Calculated properties

Formula	Symmetry	Case	Method	Remark	Surface energy [J/m2]	expt.
TiV3O8	Immm	(010) surface, 9.7 Å film	PBEsol	doubtful: it includes the strain energy of another functional's geometry	0.67	-
HInO2	Pmn21	(100) surface, 6.7 Å film	SevenNet-l3i5 (machine-learned potential)	-	1.03	-
NbScY2O7	Cm	(010)-oriented surface, film thickness 14.4 Å	MACE-MPA-0 (machine-learned potential)	-	1.25	-
hexagonal tungsten mononitride	P-6m2	(11-20)-oriented surface, film thickness 10.0 Å	r2SCAN+rVV10	doubtful: it includes the strain energy of another functional's geometry	2.28	-
BeZnO2	P3m1	(11-20) surface, 4.5 Å film	LDA	doubtful: it includes the strain energy of another functional's geometry	1.14	-
CoFe3	Cmmm	(010)-oriented surface, film thickness 8.1 Å	SevenNet-0 (machine-learned potential)	-	1.61	-
Ga3AsSb2	I-4m2	(100) surface, 8.5 Å film	PBE	doubtful: it includes the strain energy of another functional's geometry	0.45	-
Al2O3	R-3	(11-20) surface, 9.6 Å film	SevenNet-0+D3(BJ) (machine-learned potential)	-	1.98	Al2O3 (phase not stated): mean surface energy = 0.905 J/m² (face)